According to WC, NaLi3H4 [Pm-3m] (remark: doubtful: it includes the strain energy of another functional's geometry) has an alloy formation enthalpy from the Fm-3m parent compounds LiH and NaH of 57.67 meV/atom.

According to WC, ordered Na$_{0.75}$Li$_{0.25}$H [Pm-3m] (remark: doubtful: it includes the strain energy of another functional's geometry) has an alloy formation enthalpy from the Fm-3m parent compounds LiH and NaH of 42.72 meV/atom.